Relaxed structures from a DFT study of a Si dangling bond (backed by three C) near the interface of nitrided SiO2 on the polar faces of 4H-SiC

They can include metastable forms and reference structures, such as a clean host or a free molecule. Learned potentials proposed many of the starting structures, and made any amorphous part.

A reaction's end (C83H4N13O62Si122, charge -1), relaxed in HSE06:
284
Lattice="11.0972 0 0 -0.4268 11.089 0 -0.4669 -0.38 26.8402" pbc="T T T"
C 7.984 0.705 0.561
C 2.027 2.064 0.728
C 3.283 7.295 0.704
C 0.199 7.946 0.69
C 10.127 2.941 0.818
C 6.33 6.521 0.764
N 5.001 1.38 0.946
C 1.21 5.062 0.882
N 8.367 8.789 0.907
N 5.399 9.569 0.889
N 10.539 10.972 0.916
N 7.09 3.611 0.99
N 4.189 4.287 0.993
N 9.242 5.826 1.025
N 2.444 10.252 0.96
Si 9.725 1.136 1.329
Si 5.02 7.858 1.306
Si 1.986 8.553 1.349
Si 10.04 9.29 1.314
Si 7.097 10.01 1.277
Si 1.572 0.327 1.378
Si 6.676 1.906 1.371
Si 3.756 2.592 1.385
Si 0.762 3.335 1.444
Si 2.941 5.52 1.444
Si 8.04 7.079 1.422
Si 4.133 10.761 1.386
Si 8.77 4.139 1.452
Si 5.837 4.781 1.455
Si -0.167 6.252 1.484
C 9.677 1.136 3.226
C 4.985 7.777 3.213
C 1.984 8.5 3.24
C 10.118 9.241 3.22
C 7.121 10.033 3.198
C 1.571 0.383 3.261
C 6.703 1.86 3.256
C 3.706 2.595 3.273
C 0.74 3.337 3.305
C 8.824 4.091 3.312
C 5.849 4.833 3.315
C 2.876 5.569 3.306
C -0.128 6.292 3.329
C 7.97 7.061 3.29
C 4.134 10.737 3.265
Si 6.269 0.144 3.894
Si 3.279 0.873 3.907
Si 0.292 1.608 3.898
Si 8.4 2.356 3.903
Si 5.42 3.094 3.913
Si 2.447 3.833 3.926
Si 10.54 4.564 3.935
Si 7.549 5.333 3.935
Si 4.576 6.067 3.92
Si 1.583 6.791 3.921
Si 9.681 7.542 3.918
Si 6.691 8.302 3.875
Si 3.701 9.009 3.879
Si 0.714 9.742 3.886
Si 8.83 10.49 3.859
C 6.266 0.142 5.787
C 3.28 0.877 5.793
C 0.291 1.611 5.782
C 8.402 2.354 5.788
C 5.423 3.098 5.794
C 2.438 3.839 5.802
C 10.539 4.573 5.806
C 7.548 5.329 5.808
C 4.571 6.068 5.799
C 1.578 6.795 5.803
C 9.677 7.542 5.797
C 6.685 8.287 5.775
C 3.7 9.008 5.778
C 0.716 9.74 5.776
C 8.826 10.483 5.758
Si 1.571 0.374 6.405
Si 9.68 1.113 6.4
Si 6.697 1.864 6.424
Si 3.718 2.605 6.419
Si 0.726 3.339 6.415
Si 8.823 4.088 6.412
Si 5.842 4.829 6.43
Si 2.867 5.568 6.422
Si -0.138 6.309 6.416
Si 7.968 7.055 6.427
Si 4.985 7.789 6.427
Si 1.997 8.518 6.429
Si 10.107 9.262 6.419
Si 7.118 10.003 6.415
Si 4.131 10.733 6.421
C 1.572 0.37 8.278
C 9.678 1.108 8.27
C 6.694 1.869 8.304
C 3.722 2.61 8.29
C 0.725 3.342 8.288
C 8.815 4.094 8.275
C 5.836 4.829 8.31
C 2.867 5.568 8.291
C -0.144 6.315 8.283
C 7.969 7.051 8.31
C 4.981 7.784 8.309
C 1.993 8.518 8.318
C 10.106 9.266 8.304
C 7.115 10 8.3
C 4.128 10.732 8.31
Si -0.129 -0.1 8.939
Si 7.974 0.635 8.938
Si 4.986 1.372 8.942
Si 2.024 2.084 8.888
Si 10.079 2.843 8.866
Si 7.119 3.6 8.939
Si 1.152 5.103 8.891
Si 9.256 5.81 8.936
Si 8.398 8.778 8.948
Si 4.133 4.335 8.953
Si 6.26 6.555 8.954
Si 3.275 7.286 8.961
Si 0.278 8.028 8.954
Si 5.409 9.5 8.956
Si 2.418 10.241 8.958
C 2.033 2.073 10.742
C 10.071 2.841 10.708
C 1.153 5.115 10.744
C -0.123 -0.091 10.836
C 7.974 0.641 10.82
C 4.98 1.374 10.829
C 7.124 3.608 10.824
C 9.258 5.807 10.822
C 6.261 6.554 10.837
C 8.399 8.788 10.829
C 5.399 9.491 10.844
C 4.135 4.337 10.854
C 3.265 7.278 10.85
C 0.262 8.025 10.853
C 2.409 10.236 10.86
Si 0.718 3.342 11.138
Si 9.69 1.149 11.436
Si 6.691 1.881 11.437
Si 8.853 4.074 11.435
Si 1.575 0.4 11.502
Si 3.692 2.609 11.46
Si 5.854 4.837 11.482
Si 2.832 5.553 11.49
Si -0.139 6.282 11.486
Si 7.971 7.062 11.458
Si 4.979 7.761 11.52
Si 1.97 8.498 11.481
Si 10.097 9.286 11.477
Si 7.102 9.998 11.48
Si 4.13 10.731 11.462
C 0.72 3.334 12.859
C 9.713 1.178 13.33
C 6.668 1.902 13.3
C 8.889 4.055 13.346
C 7.992 7.062 13.29
C 7.094 10.026 13.332
C 4.122 10.72 13.344
C 3.673 2.621 13.363
C 5.892 4.848 13.392
C 2.808 5.508 13.423
C -0.14 6.257 13.433
C 4.935 7.726 13.399
C 1.941 8.494 13.36
C 10.089 9.32 13.38
C 1.576 0.425 13.484
Si 6.253 0.164 13.928
Si 0.341 1.847 13.881
Si 8.393 2.367 13.919
Si 2.195 3.745 13.873
Si -0.39 4.39 13.882
Si 7.659 5.357 13.915
Si 9.647 7.584 13.941
Si 3.671 8.979 13.911
Si 8.767 10.557 13.936
Si 3.324 0.894 13.995
Si 5.409 3.145 13.977
Si 4.539 5.992 14.048
Si 1.551 6.742 14.07
Si 0.692 9.749 14.056
Si 6.678 8.26 14.216
C 0.718 3.307 15.169
O 7.971 5.426 15.532
O 3.433 8.972 15.528
O 3.625 0.987 15.62
O 8.381 2.2 15.562
O 8.55 10.757 15.579
N 6.289 0.456 15.664
N 5.351 3.123 15.739
O 4.516 5.682 15.692
N 9.515 7.77 15.662
N 0.706 9.448 15.808
N 1.611 6.815 15.854
Si 7.907 0.76 16.177
Si 5.045 1.486 16.269
H 0.701 3.282 16.256
Si 2.098 8.461 16.272
Si 8.976 6.325 16.415
Si 4.997 4.509 16.717
O 10.351 5.453 16.708
Si 10.458 8.781 16.686
H 5.752 9.001 16.762
H 5.325 9.492 17.125
Si 0.595 6.277 17.166
O 6.12 5.165 17.698
O 0.021 7.701 17.724
O 7.884 0.845 17.765
O 3.92 3.943 17.842
O 8.227 6.759 17.754
O 2.556 8.476 17.804
O 9.761 9.697 17.832
O 4.896 1.527 17.892
Si 6.895 6.307 18.524
O 1.155 5.675 18.596
Si 4.004 2.596 18.745
O 0.308 0.649 18.812
O 5.984 7.607 18.801
O 2.523 2.002 18.983
Si 10.025 10.482 19.207
Si 7.631 0.377 19.274
Si 2.469 8.867 19.345
O 6.066 10.315 19.399
O 2.094 10.438 19.425
Si 1.731 0.752 19.577
O 9.031 -0.204 19.789
Si 5.544 8.811 19.775
O 7.472 5.718 19.91
Si 0.69 6.388 20.012
O 3.949 8.767 19.968
O 7.419 1.731 20.135
O 10.154 6.202 20.135
O 1.435 7.847 20.083
O 4.634 2.79 20.218
O -0.373 9.829 20.56
Si 8.825 5.489 20.754
O 8.964 3.865 20.906
O 1.393 0.894 21.172
O 6.168 8.433 21.212
Si 7.927 2.692 21.342
O 1.204 5.677 21.386
Si 5.138 2.61 21.735
Si 0.205 10.694 21.826
O 6.558 3.376 21.897
O 5.447 1.075 22.175
O 8.557 6.13 22.208
O 7.621 10.385 22.167
O 8.633 1.81 22.506
Si 6.607 9.197 22.54
O 10.525 0.042 22.788
O 4.002 3.119 22.753
O 1.268 9.94 22.794
Si 8.967 0.31 23.008
Si 1.296 5.782 22.987
O 5.346 9.833 23.316
O 1.847 4.37 23.515
Si 7.732 6.595 23.491
O 2.333 6.923 23.459
O 7.342 8.147 23.478
Si 5.292 0.256 23.56
O 6.399 5.697 23.684
O -0.09 6.104 23.745
O 3.731 0.229 23.884
Si 3.191 3.663 24.026
Si 2.039 10.372 24.156
O 8.603 0.008 24.574
O 4.58 7.318 24.675
O 6.138 0.9 24.803
O 4.194 4.685 24.776
Si 5.289 5.867 24.833
O 8.645 6.511 24.801
Si 2.987 7.531 24.794
O 2.562 9.064 24.919
O 1.517 0.145 25.131
O 2.642 2.548 25.064
Si 10.133 6.042 25.105
O -0.048 2.164 25.229
O 8.284 2.364 25.364
Si 7.602 0.871 25.528
O 9.99 4.467 25.487
Si 1.43 1.662 25.692
Si 9.741 2.91 25.844
O 2.542 6.727 26.138
O -0.3 7.141 26.135
O 6.097 5.882 26.223
H 0.784 4.687 26.634
